DFT results

## oxygen vacancy (V_O) in amorphous indium gallium zinc oxide with In:Ga:Zn = 10:1:1, mean across samples, E_F at CBM, reservoir ½O2
DFT-r2SCAN results
remark: a learned potential made the glass; not checked against measurements
combined formation (lowest) and long-range migration energy, E_f + E_b, in the +2 charge state: 2.32 eV

## hydroxylated anatase TiO2(001) surface (4.7 terminal OH/nm²), O atom (in HO2; bonded to H and O, and to Ti of the surface; donating an H bond to O) of the adsorbed product of the step OH* + H2O2 → OOH* + H2O, surface coverage 0.78 nm⁻²
HSE06 ΔSCF on r2SCAN+rVV10 geometries results
remark: not checked against measurements; the real surface's full reconstruction is left out; the product may have lower forms; less sure, as electrons probably drifted into a level that the hole pulls down
O 1s core-electron binding energy shift (ΔCEBE) from the O with bonded neighbours H and O in H2O2 vapour: -1.60 eV

## the gas-phase ligand exchange CoCl2 + SiH(CH3)3 → CoHCl + SiCl(CH3)3
transition-state theory with Eckart tunneling on r2SCAN-D4//ωB97X-D3(BJ) results
remark: not checked against measurements
log₁₀ of the second-order rate constant (cm³ molecule⁻¹ s⁻¹) in the infinite-pressure limit at 100 °C: -18.7
log₁₀ of the second-order rate constant (cm³ molecule⁻¹ s⁻¹) in the infinite-pressure limit at 200 °C: -17.6
log₁₀ of the second-order rate constant (cm³ molecule⁻¹ s⁻¹) in the infinite-pressure limit at 300 °C: -16.9
log₁₀ of the second-order rate constant (cm³ molecule⁻¹ s⁻¹) in the infinite-pressure limit at 400 °C: -16.4

## amorphous Ga-Zn oxide (Ga:Zn = 2:1), O atom (bonded to 1 Ga and 2 Zn; 3.36 Å from the defect) at interstitial H (charge -1; as H on metal; nearest metals Ga at 1.6 Å, Ga at 2.7 Å, Zn at 2.8 Å, Zn at 3.0 Å and Ga at 3.0 Å)
HSE06 on r2SCAN geometries results
remark: such values missed their lab check; a learned potential made the glass; usually not the lowest form at this charge; includes a lasting rearrangement of the glass
C_Q(¹⁷O): 5.33 MHz

## F elimination from adsorbed RhF6 to adsorbed RhF5 on Si-terminated RhSi(011) (MnP-type, lattice axes b < a < c) carrying 7.6 Cl/nm², periodic surface cell of 1.58 square nanometres
RPBE//rev-vdW-DF2 results
remark: the layer rearranges into a higher form than its reference, and a lower one may exist; any barrier to entering the layer is left out
apparent activation energy relative to the gas-phase reactant: -2.16 eV

## Si-terminated HfSi(210) (lattice constants b < c < a) with adsorbed SiHCH3
rev-vdW-DF2 results
q_ads (Bader): -0.36 e
adsorption-induced work function change at a coverage of one adsorbate per 1.07 nm²: -0.27 eV
highest-frequency harmonic mode of the adsorbate: 3034 cm⁻¹

## molybdenum disilicide in I4/mmm, Si-site Nb, chemical potentials bounded by the elemental phases or spontaneous vacancy formation, competing compounds not considered
RPBE on r2SCAN geometries results
remark: not checked against measurements; may not be converged with the cell's size
solution energy of Nb under Mo-rich conditions, relative to bulk Nb: 1.68 eV
solution energy of Nb under Si-rich conditions, relative to bulk Nb: 2.37 eV

## bare Ru(0001) slab, O atom (bonded to C, and to Ru of the surface; one of 2 alike) of intact adsorbed Co(CO)3(NO), surface coverage 0.99 nm⁻²
RPBE ΔSCF on r2SCAN+rVV10 geometries results
remark: its lab check passed, but had no case like this; partly dissociated, with a bond stretched by over 18%
BE(O 1s) relative to the Fermi edge with single-line experimental calibration: 531.03 eV

## clean GaAs(110) (ε_∥ = −3.0%), neutral Si atom on Ga's site, 1.27 nm² simulation cell
RPBE//r2SCAN+rVV10 results
remark: r2SCAN+rVV10 missed its lab check
E(top layer) − E(layer 6): -0.26 eV
segregation energy from the sixth atomic layer to the second atomic layer, negative if favourable: -0.02 eV
ΔE_seg(L6→L3), negative for favourable segregation: -0.10 eV
E(layer 4) − E(layer 6): 0.18 eV

## reaction SiH3N(CH3)2* → SiH2N(CH3)2* + H* on Si-terminated PtSi(011) (axes b < a < c) precovered with 3.8 N(CH3)2 per nm², periodic surface cell of 1.58 square nanometres
harmonic transition-state theory on rev-vdW-DF2 results
remark: this method missed its lab check on clean surfaces' barriers; any barrier to entering the layer is left out; may be too fast, as any rise to the separated fragments isn't counted
decadic logarithm of the reactive sticking coefficient at 300 °C in the absence of blocking by the layer: -5.7

## amorphous ternary oxide containing indium and gallium in a mole ratio of 1 to 2, O atom (bonded to 1 In and 2 Ga; 3.99 Å from the defect) at interstitial H (charge -1; as a hydroxyl; nearest metals Ga at 2.4 Å, Ga at 2.6 Å, In at 2.7 Å, Ga at 2.9 Å and In at 2.9 Å)
HSE06 on r2SCAN geometries results
remark: such values missed their lab check; a learned potential made the glass; metals trap two of the electrons, and in HSE06 such forms are almost never as stable as charge +1; includes a lasting rearrangement of the glass
C_Q(¹⁷O): 6.31 MHz

## amorphous ternary oxide containing indium and zinc in a mole ratio of 1 to 3, Zn atom (bonded to 4 O; 2.30 Å from the defect) at interstitial H (charge +1; as a hydroxyl; nearest metals Zn at 2.2 Å, Zn at 2.3 Å, Zn at 2.5 Å, Zn at 2.7 Å and Zn at 2.7 Å)
DFT-r2SCAN results
remark: not checked against measurements; a learned potential made the glass; without the cell's charged background, about 0.2 eV higher per unit of positive charge; with the core hole its sign may differ
initial-state Zn 1s core-level shift (CLS) from the mean Zn binding energy in the defect-free film: -0.45 eV
Zn 1s binding energy shift in the initial-state approximation, relative to the same atom without the defect: 0.21 eV

## elementary step SiCl4* → SiCl3* + Cl* at the Si/Ti-terminated (0001) surface of Ti5Si3
optB88-vdW//rev-vdW-DF2 results
remark: not checked against measurements; the program warned about an electronic state
ΔE of reaction with adsorbates at infinite separation: -2.39 eV

## H2O* + F* → HF* + OH* over Mo(321) at an F precoverage of 10.8 per nm², periodic surface cell of 1.11 square nanometres
optB88-vdW//rev-vdW-DF2 results
remark: the same calculation in rev-vdW-DF2 missed its lab check on clean surfaces' barriers; it binds differently on the clean surface
ΔΔE_TS (covered − clean, each vs. gas phase): 1.27 eV

## zinc(II) oxide, In–Ag complex (In_Zn–Ag_Zn), lowest formation energy configuration for each q
DD-r2SCAN results
remark: its two charges lie on unlike sites or axes; not checked against measurements
(0/+) thermodynamic transition level above the valence band edge: 1.14 eV
linear pressure coefficient of ε(+1/0) − E_VBM: 1 meV/GPa
pressure dependence of the (+1/0) level depth below E_C, d(E_C − E_T)/dP: 15 meV/GPa

## H loss from Si2H6* to give SiH3SiH2* and H* on the Si-terminated (112) facet of tetragonal-phase WSi2 already carrying 12.9 O adatoms per nm², periodic surface cell of 1.24 square nanometres
rev-vdW-DF2 results
remark: not checked against measurements; the surface itself rearranges; may include a further rebuilding of the surface
ΔE of reaction with adsorbates at infinite separation: -0.19 eV